Formula	Space group	Method	Result
K3Cu2Br7	I4/mmm	r2SCAN+U+rVV10	occupation n_3p per K atom 6.0; band center ε_3p − EF of occupied K states -12.63 eV; occupation n_3d per Cu atom 9.6; band center ε_3d − EF of occupied Cu states -3.08 eV; occupation n_4p per Br atom 5.6; band center ε_4p − EF of occupied Br states -2.00 eV
Li1 Rb3 Se6 U2	C2/m	r2SCAN+rVV10	occupation n_4p per Rb atom 6.0; band center ε_4p − EF of occupied Rb states -11.72 eV; occupation n_6d per U atom 2.4; occupation n_5f per U atom 2.9; band center ε_5f − EF of occupied U states -1.05 eV; occupation n_4p per Se atom 4.7
Y3Mg3IrPdCu	P-6	r2SCAN meta-GGA	occupation n_4d per Y atom 2.2; band center ε_4d − EF of occupied Y states -2.16 eV; occupation n_5d per Ir atom 8.3; band center ε_5d − EF of occupied Ir states -2.58 eV; occupation n_4d per Pd atom 9.4; band center ε_4d − EF of occupied Pd states -3.31 eV
Au5 Li1	Cmmm	r2SCAN meta-GGA	occupation n_5d per Au atom 9.8; band center ε_5d − EF of occupied Au states -4.40 eV